DFT results

crystal, symmetry, functional, E_form [eV per atom]
monoclinic SbP2, "C2/m, #12", r²SCAN+rVV10, 0.12
K2UI2Cl4, C2/m, r²SCAN+U, -1.93
KEuGeSe4, P21/m, r²SCAN+rVV10, -1.20
monoclinic AgCoCl3, "C2/c, #15", r²SCAN+U+rVV10, -0.83
rhombohedral Hf3Ni8Cu, "R3m, #160", r²SCAN, -0.42
cubic Ba2PtAuZn6, "Fm-3m, #225", r²SCAN, -0.38
orthorhombic Y2Al3Si4, "Cmce, #64", r²SCAN, -0.38
orthorhombic CaSbS3, "Pnma, #62", r²SCAN, -1.04
orthorhombic FrRb2PtO4, "Immm, #71", r²SCAN, -1.19
trigonal Ba3CdU2S9, "P-3m1, #164", r²SCAN+rVV10, -1.84
monoclinic Rb2CeSnS4, "P2/m, #10", r²SCAN+rVV10, -1.49
BaErFe4O7, C2, r²SCAN+U, -2.25